{"compound": "hexagonal MgB2", "system": "substitutional cadmium on the magnesium site, 1/8 substitution", "method": "PBE", "energy of substitution [eV]": 2.07}
{"compound": "triclinic Al5In2AsSb6", "space_group": "No. 1", "system": "substitutional gallium on the aluminum site (site 4 of 5), 1/10 substitution", "method": "r²SCAN+SOC", "remark": "doubtful: it includes the strain energy of another functional's geometry", "energy of substitution [eV]": 0.10}
{"compound": "cubic beryllium nickel silicide Be4NiSi", "space_group": "No. 216", "system": "substitutional germanium on the beryllium site, 1/16 substitution", "method": "RPBE", "remark": "doubtful: it includes the strain energy of another functional's geometry", "energy of substitution [eV]": 2.78}
{"compound": "rhombohedral ordered Ta0.5Nb0.5C", "space_group": "No. 166", "system": "substitutional scandium on the niobium site, 1/7 substitution", "method": "MACE-MPA-0 (machine-learned potential)", "energy of substitution [eV]": -1.08}
{"compound": "monoclinic magnesium mercury zinc sulfide MgHg2Zn3S6", "space_group": "No. 8", "system": "substitutional gallium on the zinc site (site 3 of 3), 1/6 substitution", "method": "PBEsol", "remark": "doubtful: it includes the strain energy of another functional's geometry", "energy of substitution [eV]": 1.13}
{"compound": "Ba2AgSb", "space_group": "Fm-3m", "system": "Si substituting for Sb, 1 in 8", "method": "PBEsol", "remark": "doubtful", "energy of substitution [eV]": 1.84}
{"compound": "monoclinic Si4C3Ge", "space_group": "No. 6", "system": "substitutional gallium on the silicon site (next to 4 C), 1/16 substitution", "method": "r2SCAN", "energy of substitution [eV]": -0.87}
{"compound": "Ge3N4", "space_group": "I-43d", "system": "B substituting for Ge, 1 in 12", "method": "revPBE", "remark": "doubtful: it includes the strain energy of another functional's geometry", "energy of substitution [eV]": 0.19}
{"compound": "tetragonal manganese zinc sulfide MnZnS2", "space_group": "No. 123", "system": "substitutional iron on the manganese site, 1/8 substitution", "method": "LDA", "energy of substitution [eV]": 0.48}
{"compound": "Cu", "space_group": "Fm-3m", "system": "Al substituting for Cu, 1 in 27", "method": "PET-OMAD-S (machine-learned potential)", "energy of substitution [eV]": -0.68}
{"compound": "rhombohedral intermetallic Lu2IrAgBi2", "space_group": "No. 160", "system": "substitutional ruthenium on the iridium site, 1/4 substitution", "method": "SevenNet-0 (machine-learned potential)", "energy of substitution [eV]": 0.67}
{"compound": "monoclinic Ge2SiN4", "space_group": "No. 9", "system": "substitutional indium on the germanium site (site 1 of 2), 1/8 substitution", "method": "PBE+D3(BJ)", "remark": "doubtful: it includes the strain energy of another functional's geometry", "energy of substitution [eV]": 2.02}
{"compound": "gallium aluminum oxide GaAlO3", "system": "substitutional tin on the gallium site in a sheet, 1/7 substitution", "method": "MACE-MPA-0 (machine-learned potential)", "energy of substitution [eV]": 2.88}
{"compound": "hexagonal tantalum molybdenum sulfide TaMoS4", "space_group": "No. 187", "system": "substitutional tungsten on the molybdenum site, +1% biaxial strain in the (0001) plane, 1/4 doping", "method": "LDA", "remark": "doubtful: it includes the strain energy of another functional's geometry", "energy of substitution [eV]": 0.16}
{"compound": "monoclinic Al4Ga4P5As3", "space_group": "No. 8", "system": "substitutional tin on the phosphorus site (site 2 of 5), 1/10 substitution", "method": "PBEsol", "energy of substitution [eV]": 2.29}
{"compound": "alpha-Al2O3", "space_group": "R-3c", "system": "P substituting for O, 1 in 24", "method": "PBE", "energy of substitution [eV]": 9.81}
{"compound": "trigonal hafnium tantalum aluminum carbide HfTaAlC", "space_group": "No. 164", "system": "substitutional nitrogen on the carbon site (next to 6 Ta), 1/8 substitution", "method": "PBE", "remark": "doubtful", "energy of substitution [eV]": -0.37}
{"compound": "orthorhombic ordered W0.75Mo0.25O3", "space_group": "No. 38", "system": "substitutional nitrogen on the oxygen site (site 1 of 5), 1/24 substitution", "method": "r2SCAN", "remark": "doubtful: it includes the strain energy of another functional's geometry", "energy of substitution [eV]": 4.79}
{"compound": "tetragonal hafnium carbide HfC", "space_group": "No. 139", "system": "substitutional oxygen on the carbon site, +0.5% biaxial strain in the (001) plane, 1/16 doping", "method": "PBEsol", "remark": "doubtful", "energy of substitution [eV]": -4.42}
{"compound": "tetragonal ZrHfGe2O8", "space_group": "No. 82", "system": "substitutional nitrogen on the oxygen site (site 1 of 2), 1/16 substitution", "method": "PBEsol", "energy of substitution [eV]": 4.81}
{"compound": "Heusler SnCo2Ti", "system": "substitutional zinc on the cobalt site, 1/16 substitution", "method": "PET-OMat-S (machine-learned potential)", "energy of substitution [eV]": 1.33}
{"compound": "orthorhombic ordered Sn0.5Ge0.5Se", "space_group": "No. 31", "system": "substitutional chlorine on the selenium site (next to 3 Ge), 1/16 substitution", "method": "rVV10", "remark": "doubtful", "energy of substitution [eV]": -0.11}
{"compound": "trigonal intermetallic RhPt2", "space_group": "No. 164", "system": "substitutional palladium on the rhodium site, +1.5% biaxial strain in the (0001) plane (cubic {111}), 1 in 9 substituted", "method": "PBE", "energy of substitution [eV]": 0.07}
{"compound": "Si3C", "space_group": "R3m", "system": "Mg substituting for Si (next to 3 C), 1 in 21", "method": "SCAN", "remark": "doubtful: it includes the strain energy of another functional's geometry", "energy of substitution [eV]": -1.26}